Calculated properties

| Crystal | Symmetry | Case | Functional | Formation energy of interstitial H⁺ at the valence-band top, from H2 gas [eV] |
|---|---|---|---|---|
| InAlO3 | C2/m | interstitial H | r²SCAN, against HSE06's band edges | -2.32 |
| ordered Ga<sub>0.5</sub>Al<sub>1.5</sub>O<sub>3</sub> | Cm, No. 8 | interstitial H | r²SCAN, against HSE06's band edges | -1.85 |